Q: What does transition-state theory on optB88-vdW//r2SCAN+rVV10 give for the reaction MoCl5 → MoCl4* + Cl* on Ru(0001) surface covered by a quarter monolayer of oxygen on hcp sites in a (2×2) pattern (1.01 nm² supercell, gas pressure 10 Pa) (remark: r2SCAN+rVV10 missed its lab check on sticking probabilities)?
A: The log10(r_net / s⁻¹) per site at 150 °C, competing reactions neglected is 4.0, the log10(r_net / s⁻¹) per site at 250 °C, competing reactions neglected is 3.6, the log10(r_net / s⁻¹) per site at 350 °C, competing reactions neglected is 3.1 and the log10(r_net / s⁻¹) per site at 450 °C, competing reactions neglected is 2.7.